Simulation summary

r2SCAN+rVV10 predicts that the reaction Co(iPr-amd)2 → C16H33CoN4* + H* (by C-H scission; Co(iPr-amd)2 = bis(N,N'-diisopropylacetamidinato)cobalt) on Ru(0001) (clean surface) (A = 1.57 nm² per cell) has a q_B(reacting Ru, TS) from Bader charge analysis of 0.08 e, a q_B(reacting C, TS) from Bader charge analysis of -0.16 e and a q_B(reacting H, TS) from Bader charge analysis of -0.04 e. r2SCAN+rVV10 gives the reaction Ru(EtCp)2 → C14H17Ru* + H* (by C-H scission, and then H2O leaves to the gas; Ru(EtCp)2 = bis(ethylcyclopentadienyl)ruthenium) at a full inhibitor layer of pyridine (bound by pyridine → pyridine*; 1.9 per nm²) on disordered RuO2 layer on Ru(0001), with 3.8 OH per nm² (a model of ruthenium's native oxide) (A = 1.57 nm² per cell) (remark: one patch of a glass that a learned potential made; the reference layer relaxed to a lower form) a q_B(reacting Ru, TS) from Bader charge analysis of 1.38 e, a q_B(reacting O, TS) from Bader charge analysis of -1.09 e, a q_B(reacting C, TS) from Bader charge analysis of -0.39 e and a q_B(reacting H, TS) from Bader charge analysis of 0.40 e.